Computed values

When Ta2CAs in P63/mmc, #194 is calculated with DFT (r2SCAN), the formation energy is -0.67 eV per atom. When La2Co3RuP4 in P-4m2, #115 is calculated with DFT (r2SCAN), the formation energy is -0.97 eV per atom. We ran r2SCAN+U on Mg30CoAlO32 in P4/mmm, #123 and found that its formation energy is -2.98 eV per atom. When Pd2Be in I4/mmm, #139 is calculated with DFT (r2SCAN), the formation energy is -0.50 eV per atom. We ran DFT (r2SCAN) on La4PdAgAu2 in R-3m, #166 and found that its formation energy is -0.68 eV per atom. When La6RuRhIn2 in R-3, #148 is calculated with DFT (r2SCAN), the formation energy is -0.51 eV per atom. We ran DFT (r2SCAN) on Sr4RhAu in P4/mmm, #123 and found that its formation energy is -0.38 eV per atom. When LaMnGeO5 in P-1 is calculated with r2SCAN+U, the formation energy is -2.64 eV per atom. When Sc2PtAl3 in P63/mmc is calculated with DFT (r2SCAN), the formation energy is -0.89 eV per atom. We ran DFT (r2SCAN) on La4IrSn8 in Pmm2, #25 and found that its formation energy is -0.71 eV per atom. We ran DFT (r2SCAN) on Mg2Ag5Zn in Pbam, #55 and found that its formation energy is -0.12 eV per atom. When C14H8Cl2F4Hg2O2 in Cc, #9 is calculated with r2SCAN+rVV10, the formation energy is -0.41 eV per atom.